Simulation summary

Task: estimate the TASK on r²SCAN geometries result for silicon-doped c-BN (F-43m) (Si on 6.25% of N sites, 5.3×10²¹ Si atoms per cm³) (periodic array of neutral dopants, at the undoped r2SCAN lattice, site symmetry -43m, no spin-orbit coupling) (remark: not checked against measurements; another form is close in energy, and other methods may prefer it; its carriers are neither clearly free nor bound; the valence band edge is ill-defined).
Answer: calculated second-lowest majority-spin in-gap impurity band, mean energy above the VBM 1.54 eV, calculated bottom of the second-lowest in-gap impurity band in the majority-spin channel, referenced to the valence band maximum 1.05 eV, calculated top of the second-lowest in-gap impurity band (majority spin) vs. VBM 2.01 eV, occupancy of the second-lowest majority-spin band of impurity states in the forbidden gap 100 %, percentage of the second-lowest majority-spin gap impurity band residing on the Si atom 26 % and projected weight on the silicon dopant's neighbours of the second-lowest majority-spin impurity band in the band gap 30 %

Q: What does TASK on r²SCAN geometries give for beta-Ga2O3 (C2/m) containing 3.2×10²¹ rhenium atoms per cubic centimeter in place of 8.33% of its gallium atoms (periodic array of neutral dopants, site beside 6 O, at the undoped r2SCAN lattice, no spin-orbit coupling) (remark: not checked against measurements)?
A: The calculated second-lowest majority-spin in-gap impurity band, mean energy above the VBM is 3.27 eV, the calculated bottom of the second-lowest in-gap impurity band in the majority-spin channel, referenced to the valence band maximum is 3.14 eV, the calculated top of the second-lowest in-gap impurity band (majority spin) vs. VBM is 3.37 eV, the occupancy of the second-lowest majority-spin band of impurity states in the forbidden gap is 100 %, the percentage of the second-lowest majority-spin gap impurity band residing on the Re atom is 82 % and the projected weight on the rhenium dopant's neighbours of the second-lowest majority-spin impurity band in the band gap is 10 %.